Calculated properties

According to DFT-HSE06, the (110) surface of Sc4RhGa3 (P4/mmm) (4.7 Å film) (remark: doubtful: it includes the strain energy of another functional's geometry) has a surface energy of 1.4 J/m².
At the DFT-PBEsol level, the (11-20) surface of Co2Cu5 (R-3m) (5.0 Å film) (remark: doubtful) shows a spin polarisation near the Fermi level of -41.68 %.
At the HSE06+D3 level, monoclinic Ge₂PtS₂Te₂ (C2/m) shows a calculated band gap of 0.7 eV.
According to DFT-r2SCAN, tetragonal Nb-Co-Al compound NbCoAl₅ (P4/mmm) has a density of states within about 0.4 eV of the Fermi level of 0.452 states/eV per atom.
At the PBEsol+SOC level, orthorhombic indium chromium oxide (InCrO₃) (Pnma) (remark: not the ground state) shows a net moment of 0.6 μB per atom.
According to SevenNet-l3i5 (machine-learned potential), hexagonal Sr-Pd-Ga compound SrPd₂Ga (P6₃/mmc) has a volume of 22 Å³ per atom.
According to DFT-HSE06, a substitutional Cd impurity at the Al site in hexagonal Ti-Pt-Al compound TiPtAl (P6₃/mmc) (substituted fraction x = 1/12) has a density of states within about 0.4 eV of the Fermi level of 0.466 states/eV per atom.
At the DFT-HSE06 level, a (010) film of ScAsTe (about 8 Å thick (on the ordered crystal's own axes), with Sb for the outermost As) (remark: doubtful: this k-mesh is coarse for a metal) shows a work function of 4.5 eV.
According to DFT-HSE06, the (100) surface of FeCo5Zn2 (I4/mmm) (5.9 Å film) (remark: doubtful: the cells may be in different spin or electronic states, so their differences needn't come from the stated change) has a work function of 4.7 eV.
According to DFT-r2SCAN, a neutral vacancy on the Hg sublattice (site 7 of 7) in monoclinic Hg₇Se₂Te₅ (Cm) (42-atom supercell) has a mean outward shift of the defect site's first shell of neighbours of -0.285 Å and a largest shift of a host atom of 0.305 Å.
At the DFT-HSE06 level, a tetragonal Ag-Zn-Ga compound AgZnGa(110) slab (I4mm) (12.2 Å thin film) shows a work function of 4.3 eV.
According to DFT-HSE06, a substitutional Ti impurity at the Nb site in tetragonal VNbGe₂Sb₂ (P4mm) (substituted fraction x = 1/4) (remark: doubtful: it includes the strain energy of another functional's geometry) has a substitution energy of -0.1 eV.